## clean (111) surface of copper, surface Cu atom (bonded to H and 9 Cu; level with the adsorbate-free surface's top heavy atom; one of 3 alike) beside the adsorbed product of the step Me* → CH2* + H* (earlier: Me is adsorbed alone), coverage 1.14 per nm²
r²SCAN+rVV10 results
remark: the product may have lower forms
copper–hydrogen bond length: 1.73 angstrom
smallest bond length d(Cu–Cu): 2.50 angstrom
maximum Cu–Cu bond length: 2.55 angstrom

## clean Cu2O(111) surface, surface Cu atom (bonded to H and O; 1.1 Å below the adsorbate-free surface's top heavy atom; one of 3 alike) beside reacted trisilylamine (split into H8NSi3 (on Cu and O) and H (on Cu)), coverage 0.81 per nm²
r²SCAN+rVV10 results
remark: another termination may be more stable; the surface is metastable, as it has a lower form; other products may be lower
copper–hydrogen bond length: 1.66 angstrom
copper–oxygen bond length: 1.84 angstrom